Calculated properties

H-terminated 4H-SiC(0001) (one H per surface Si atom), etch step (*C)SiF3 + HF(g) → *CH + SiF4(g) (HF breaking the last Si-C back bond; once the site has reacted with 2 HF), 0.98 nm² cell by r²SCAN+rVV10 (remark: on the hexagonally stacked one of this polytype's two terraces) => ΔE_ZPE of adsorption into the pre-reaction state 0.05 eV
one Cl atom replacing one O atom in amorphous Ga-Zn oxide (Ga:Zn atomic ratio 5:1), mean over sites by r2SCAN meta-GGA (remark: a learned potential made the glass; not checked against measurements) => reaction energy for filling the oxygen vacancy with ½Cl2 (charge state 0 → +1, Fermi level at the CBM, negative if favorable) -0.97 eV
the reaction CHCHCCH(O)CH2CHCC* → CHCHCCHO* + CH2CHCC* on Rh(100) by rev-vdW-DF2 => d(C–C) at the saddle point for the bond being cleaved 2.13 angstrom, magnitude of the imaginary frequency at the transition state in the rigid-slab approximation 490 cm-1, net atomic Bader charges summed over the adsorbate in the transition state -1.14 e, zero-point vibrational energy correction to the forward reaction barrier -0.12 eV
(111) surface of CdF2, reaction Cd(HCOO)2* → Cd vacancy + Cd(HCOO)2(g) at a top Cd atom (originally bonded to 7 F), 1.50 nm² cell by rev-vdW-DF2//r²SCAN+rVV10 (remark: not checked against measurements; a state may be metastable) => desorption energy of the etching product 3.48 eV
α-quartz SiO2(10-10) with 7.6 vicinal silanols per nm², reaction O-H* + InMe3 → O-InMe2* + CH4 (first ligand exchange), 1.31 nm² cell by r²SCAN+rVV10 => QTAIM (Bader) charge of the reacting H atom at the transition state 0.48 e, QTAIM (Bader) charge of the reacting In atom at the transition state 1.38 e, QTAIM (Bader) charge of the reacting C atom at the transition state -0.45 e
aqueous conversion of [ZnI2(H2O)2] (tetrahedral, singlet) to [ZnI2(H2O)4] (octahedral, singlet), balanced by liquid water by ωB97M-V/SMD//B3LYP-D4 with 12 explicit outer waters and a learned potential's vibrations (remark: not checked against measurements; unsure by about 10 kJ/mol) => standard free energy change ΔG° at 25 °C 1.0 kJ mol⁻¹
Ruddlesden-Popper Ba4Ti3O10, stress-free by HSE06 on r²SCAN+rVV10 geometries (remark: not checked against measurements) => ΔEf relative to 3 perovskite BaTiO3 + 1 rocksalt BaO -404.0 meV per formula unit
GaN, Zn at the Ga position next to Mg at the Ga position, charge -1, spin 1/2, about C1 symmetry, nucleus: Ga with 4 N at 1.92 to 1.95 Å, 1.92 Å from the atom with the most spin, mean of 2 alike by DD-PBE0 on HSE06 geometries => Voronoi spin population of the atom -0.004 electrons